{"formula": "amorphous HfO2 film surface with an areal OH density of 6.7/nm²", "case": "reaction O-H* + Hf(OiPr)4 → O-Hf(OiPr)3* + iPrOH (Hf(OiPr)4 = tetraisopropoxohafnium) at a full inhibitor layer of aniline (bound by aniline + OH* → C6H6N* + H2O; 4.2 per nm²), slab cell with a surface area of 1.19 nm²", "xc": "r2SCAN+rVV10", "remark": "not checked against measurements; a surface atom is drawn up, over an unknown barrier; an unconfirmed saddle; one patch of a glass that a learned potential made", "transition-state level, with the zero of energy at the separated reactants [eV]": 0.70, "transition-state destabilization by the inhibitor (positive if raised), inhibited minus uninhibited surface at their respective best sites [eV]": 3.38}
{"formula": "bare (0001) face of ruthenium", "case": "reaction [C2H5O]* + Ru(EtCp)(dmpd) → dmpd* + [C2H5O]Ru(EtCp) (Ru(EtCp)(dmpd) = (2,4-dimethylpentadienyl)(ethylcyclopentadienyl)ruthenium) at a full inhibitor layer of ethanol (bound by EtOH → C2H5O* + ½ H2; 5.7 per nm²), less one molecule per cell,, slab cell with a surface area of 1.57 nm²", "xc": "optB88-vdW//r2SCAN+rVV10", "remark": "not checked against measurements; from a constrained structure, not a true saddle", "transition-state level, with the zero of energy at the separated reactants [eV]": 2.66, "barrier height measured from the adsorbed state [eV]": 3.44}